Simulation summary

At the r2SCAN meta-GGA level, Sr2PdAg3In4 in No. 115 shows an imaginary part of the dielectric constant due to interband transitions at 3 eV of 4.5 and an imaginary part of the dielectric constant due to interband transitions at 5 eV of 4.0.
According to r2SCAN meta-GGA, Sc4CoAl in F-43m has a principal EFG component Vzz at the Co site of 5.95 ×10²¹ V/m², an EFG asymmetry parameter η at the Co site of 0.00, a magnitude of the Co quadrupole coupling constant of 60.4 MHz, a highest pure quadrupole resonance frequency of cobalt of 12.9 MHz, a principal EFG component Vzz at the Al site of 1.02 ×10²¹ V/m² and an EFG asymmetry parameter η at the Al site of 0.00.
According to r2SCAN meta-GGA, In2AlN3 in Cmc21 has a N 2p electron count per atom (filled states) of 4.3 and an occupied N 2p band centre relative to the VBM of -2.16 eV.
According to r2SCAN+rVV10, CoPaTe2 in R3m has an effective valence band density of states (300 K) of 6.2e+20 cm⁻³, a separation of the two highest valence bands in the VBM spin channel of 0.51 eV and a magnitude of the VBM offset between spin channels of 0.19 eV.